DFT results

| formula | case | method | Mo 4d share of the orbital emptied by vertical ionization [%] | Mo 5s share of the orbital emptied by vertical ionization [%] | N 2p share of the orbital emptied by vertical ionization [%] | root-mean-square radius of the orbital emptied by vertical ionization [Å] |
|---|---|---|---|---|---|---|
| gaseous Mo(NH2)3 | name: triamidomolybdenum | ωB97M-V//ωB97X-D3(BJ) | 70 | 21 | 6 | 1.4 |